Calculated properties

Formula & Symmetry & Functional & Result \\
\hline
orthorhombic HgZn(AsO4)(OH) & Pnma & r2SCAN & formation energy from the elements -1.22 eV/atom \\
monoclinic NaGdP4O12 & P2_1/c & r2SCAN & occupation n_2p per O atom 5.0; occupied O 2p band centre relative to the VBM -2.65 eV \\
Mg6NiMnO8 & P4/mmm & r2SCAN+U & formation energy from the elements -2.67 eV/atom \\
Y8Sb3AsTe4 & R-3m & r2SCAN+rVV10 & abs(C_Q) for As 8.92 MHz; frequency of the uppermost As NQR line 4.46 MHz \\
monoclinic ordered Zr2Te2.5Se0.5 & C2/m & r2SCAN+rVV10 & orbital-resolved DOS at E_F for Zr 4d (eV⁻¹ per Zr atom) 0.55; orbital-resolved DOS at E_F for Te 5s (eV⁻¹ per Te atom) 0.004; orbital-resolved DOS at E_F for Te 5p (eV⁻¹ per Te atom) 0.15; orbital-resolved DOS at E_F for Se 4p (eV⁻¹ per Se atom) 0.017 \\
tetragonal MgPd6As & P4/mmm & r2SCAN & Drude plasma frequency 4.12 eV; r.m.s. Fermi speed 3.87 ×10⁵ m/s; electrical resistivity times electron MFP 13.5 ×10⁻¹⁶ Ω m²; minimum plasma frequency 3.98 eV; highest plasma frequency ω_p in any direction 4.37 eV; resistivity × MFP along the best axis 12.3 ×10⁻¹⁶ Ω m² \\
cubic Ba3SrSb3 & P2_13 & r2SCAN+rVV10 & electronic density of states N(E_F) with SO coupling 0.75 per eV per atom \\
rhombohedral Ba2CaB6O12 & R-3c & r2SCAN & V_zz(Ba) 9.66 ×10²¹ V/m²; EFG asymmetry parameter η at the Ba site 0.00; abs(C_Q) for Ba 55.1 MHz; frequency of the uppermost Ba NQR line 27.5 MHz; V_zz(Ca) -3.63 ×10²¹ V/m²; EFG asymmetry parameter η at the Ca site 0.00 \\
tetragonal Ba3InS4Cl & I4/mcm & r2SCAN+rVV10 & B/G ratio 1.71; longitudinal sound velocity 4.13 km/s; shear-wave speed c_s 2.37 km/s; Debye sound velocity v_D 2.63 km/s; Debye temperature 258 K; minimum lattice thermal conductivity 0.54 W m⁻¹ K⁻¹ \\
monoclinic Li4FeRhO6 & C2 & r2SCAN+U & on-site magnetic moment m_Fe 3.76 Bohr magnetons; on-site magnetic moment m_Rh -0.73 Bohr magnetons \\
monoclinic Ca8ZnIn2 & C2/m & r2SCAN & electron spin polarisation at ε_F -51 % \\
Mo3RuBe8 & P3m1 & r2SCAN & occupation n_4d per Mo atom 5.1; mean energy of the filled molybdenum 4d states measured from the Fermi level -2.70 eV; occupation n_4d per Ru atom 7.1; mean energy of the filled ruthenium 4d states measured from the Fermi level -3.27 eV \\